Calculated properties

## wurtzite Zn$_{0.67}$Mg$_{0.33}$O(0001) film sandwiched between Rh-terminated RhAl(001) electrodes under short-circuit conditions, 8 cation planes thick, ordered alloy with zigzag chains of the rarer cation, CsCl-type RhAl strained to fit the film, abrupt single-domain model, at the interface that the polarization points away from
r2SCAN+rVV10 results
remark: not checked against measurements; the electrode is strained by up to 5.8%
interfacial separation (outermost film cations to first electrode plane): 2.60 Å
interface-plane rumpling on the electrode side: 0.08 Å
Bader charge per unit area of the electrode half nearer the interface: 2.70 e/nm²
avg. Bader charge, outermost film O: -1.29 e
z(outermost O) − z(outermost cations) in the film (z pointing outward): 0.66 Å

## short-circuited Mo(110)/Pca2_1-HfO$_2$(001)/Mo(110) heterostructure, 8 cation planes thick, bcc Mo strained to fit the film, abrupt single-domain model, polarization counted from cubic fluorite, with 1 O added for each outermost cation at its top interface, polarized away from the top interface, at the interface that the polarization points away from
r2SCAN+rVV10 results
remark: not checked against measurements
interfacial separation (outermost film cations to first electrode plane): 3.10 Å
interface-plane rumpling on the electrode side: 0.36 Å
Bader charge per unit area of the electrode half nearer the interface: 9.68 e/nm²
avg. Bader charge, outermost film O: -1.15 e
z(outermost O) − z(outermost cations) in the film (z pointing outward): 1.89 Å

## MFM capacitor at 0 V (ferroelectric: tetragonal P4mm PbZr$_{0.5}$Ti$_{0.5}$O$_3$ (001), both electrodes: Al (001)), 16 cation planes thick, ending in (Zr,Ti)O2 below and PbO above, ordered alloy, fcc Al strained to fit the film, abrupt single-domain model, polarized away from the top interface, at the interface that the polarization points toward
r2SCAN+rVV10 results
remark: not checked against measurements
interfacial separation (outermost film cations to first electrode plane): 2.48 Å
interface-plane rumpling on the electrode side: 0.02 Å
Bader charge per unit area of the electrode half nearer the interface: -1.10 e/nm²
avg. Bader charge, outermost film O: -1.29 e
z(outermost O) − z(outermost cations) in the film (z pointing outward): -0.40 Å

## wurtzite AlN(0001) film sandwiched between Ti-terminated TiN(111) electrodes under short-circuit conditions, 8 cation planes thick, rock-salt TiN strained to fit the film, abrupt single-domain model, with 1 N added for each outermost cation at its top interface, polarized away from the top interface, at the interface that the polarization points toward
r2SCAN+rVV10 results
remark: not checked against measurements; an electrode reconstructed; the film reconstructed here
interfacial separation (outermost film cations to first electrode plane): 2.24 Å
interface-plane rumpling on the electrode side: 0.00 Å
Bader charge per unit area of the electrode half nearer the interface: 5.64 e/nm²
avg. Bader charge, outermost film N: -2.41 e
z(outermost N) − z(outermost cations) in the film (z pointing outward): -0.61 Å

## capacitor stack at 0 V (film: wurtzite Al$_{0.86}$B$_{0.14}$N (0001), both electrodes: Ti (0001)), 8 cation planes thick, ordered alloy with zigzag chains of the rarer cation, hcp Ti strained to fit the film, single domain, at the interface that the polarization points toward
r2SCAN+rVV10 results
remark: not checked against measurements; an electrode reconstructed; an interface reacted; the film reconstructed here
interfacial separation (outermost film cations to first electrode plane): 2.17 Å
interface-plane rumpling on the electrode side: 0.29 Å
Bader charge per unit area of the electrode half nearer the interface: 12.24 e/nm²
avg. Bader charge, outermost film N: -2.29 e
z(outermost N) − z(outermost cations) in the film (z pointing outward): 3.28 Å

## short-circuited W(110)/Pca2_1-Hf$_{0.5}$Zr$_{0.5}$O$_2$(001)/W(110) heterostructure, 8 cation planes thick, ordered alloy, bcc W strained to fit the film, single domain, polarization counted from cubic fluorite, with Ga in place of all the outermost cations and 1/2 O removed for each outermost cation at its top interface, polarized toward the top interface, at the interface that the polarization points toward
r2SCAN+rVV10 results
remark: not checked against measurements; an interface reacted
interfacial separation (outermost film cations to first electrode plane): 2.33 Å
interface-plane rumpling on the electrode side: 0.29 Å
Bader charge per unit area of the electrode half nearer the interface: 3.61 e/nm²
avg. Bader charge, outermost film O: -1.10 e
z(outermost O) − z(outermost cations) in the film (z pointing outward): 1.12 Å

## wurtzite Al$_{0.67}$Sc$_{0.33}$N(0001) thin-film capacitor with its top and bottom Mo(110) electrodes shorted together, 8 cation planes thick, ordered alloy with zigzag chains of the rarer cation, bcc Mo strained to fit the film, abrupt single-domain model, with 1/3 N removed for each outermost cation at its top interface, polarized away from the top interface, at the interface that the polarization points toward
r2SCAN+rVV10 results
remark: not checked against measurements
interfacial separation (outermost film cations to first electrode plane): 2.59 Å
interface-plane rumpling on the electrode side: 0.42 Å
Bader charge per unit area of the electrode half nearer the interface: -3.25 e/nm²
avg. Bader charge, outermost film N: -2.21 e
z(outermost N) − z(outermost cations) in the film (z pointing outward): -0.34 Å

## short-circuited Ru(0001)/Pca2_1-ZrO$_2$(111)/Ru(0001) heterostructure, 6 cation planes thick, hcp Ru strained to fit the film, abrupt single-domain model, polarization counted from cubic fluorite, with 1/2 O added and 1/2 H added for each outermost cation at its top interface, polarized away from the top interface, at the interface that the polarization points toward
r2SCAN+rVV10 results
remark: not checked against measurements
interfacial separation (outermost film cations to first electrode plane): 2.81 Å
interface-plane rumpling on the electrode side: 0.14 Å
Bader charge per unit area of the electrode half nearer the interface: -0.64 e/nm²
avg. Bader charge, outermost film O: -1.27 e
z(outermost O) − z(outermost cations) in the film (z pointing outward): 0.80 Å

## wurtzite Zn$_{0.67}$Mg$_{0.33}$O(0001) thin-film capacitor with its top and bottom Rh(111) electrodes shorted together, film of 8 cation planes, ordered alloy, rarer cation arranged in zigzag chains, cubic close-packed Rh strained in-plane to the film, abrupt interfaces and a single domain, interface the polarization is directed away from
r2SCAN+rVV10 results
remark: not checked against measurements
interfacial separation (outermost film cations to first electrode plane): 2.68 Å
interface-plane rumpling on the electrode side: 0.21 Å
Bader charge per unit area of the electrode half nearer the interface: 2.27 e/nm²
avg. Bader charge, outermost film O: -1.27 e
z(outermost O) − z(outermost cations) in the film (z pointing outward): 0.65 Å

## MFM capacitor at 0 V (ferroelectric: tetragonal P4mm PbZr$_{0.5}$Ti$_{0.5}$O$_3$ (001), both electrodes: Pt (001)), 16 cation planes thick, ending in (Zr,Ti)O2 below and PbO above, ordered alloy, fcc Pt strained to fit the film, abrupt single-domain model, polarized away from the top interface, at the interface that the polarization points away from
r2SCAN+rVV10 results
remark: not checked against measurements
interfacial separation (outermost film cations to first electrode plane): 2.59 Å
interface-plane rumpling on the electrode side: 0.29 Å
Bader charge per unit area of the electrode half nearer the interface: 0.85 e/nm²
avg. Bader charge, outermost film O: -1.08 e
z(outermost O) − z(outermost cations) in the film (z pointing outward): 0.55 Å

## a shorted capacitor of tetragonal (P4mm) KNbO3 (001) between Ni-ended NiAl(001) electrodes, 16 cation planes thick, ending in NbO2 below and KO above, CsCl-type NiAl strained to fit the film, abrupt single-domain model, polarized toward the top interface, at the interface that the polarization points away from
r2SCAN+rVV10 results
remark: not checked against measurements
interfacial separation (outermost film cations to first electrode plane): 2.03 Å
interface-plane rumpling on the electrode side: 0.00 Å
Bader charge per unit area of the electrode half nearer the interface: 1.12 e/nm²
avg. Bader charge, outermost film O: -1.20 e
z(outermost O) − z(outermost cations) in the film (z pointing outward): 0.11 Å

## wurtzite Zn$_{0.67}$Mg$_{0.33}$O(0001) film sandwiched between C-terminated TaC(111) electrodes under short-circuit conditions, 8 cation layers thick, ordered alloy with zigzag minority-cation chains, rock-salt TaC strained to match the film, abrupt single-domain model, interface with the polarization pointing toward it
r2SCAN+rVV10 results
remark: not checked against measurements
interfacial separation (outermost film cations to first electrode plane): 2.09 Å
interface-plane rumpling on the electrode side: 0.03 Å
Bader charge per unit area of the electrode half nearer the interface: -3.78 e/nm²
avg. Bader charge, outermost film O: -1.40 e
z(outermost O) − z(outermost cations) in the film (z pointing outward): -0.68 Å

## MFM capacitor at 0 V (ferroelectric: tetragonal P4mm KNbO$_3$ (001), both electrodes: Au (001)), 16 cation planes thick, ending in NbO2 below and KO above, fcc Au strained to fit the film, abrupt single-domain model, polarized toward the top interface, reached by spontaneous reversal from the opposite polarity, at the interface that the polarization points toward
r2SCAN+rVV10 results
remark: not checked against measurements
interfacial separation (outermost film cations to first electrode plane): 2.95 Å
interface-plane rumpling on the electrode side: 0.25 Å
Bader charge per unit area of the electrode half nearer the interface: -0.02 e/nm²
avg. Bader charge, outermost film O: -1.13 e
z(outermost O) − z(outermost cations) in the film (z pointing outward): -0.04 Å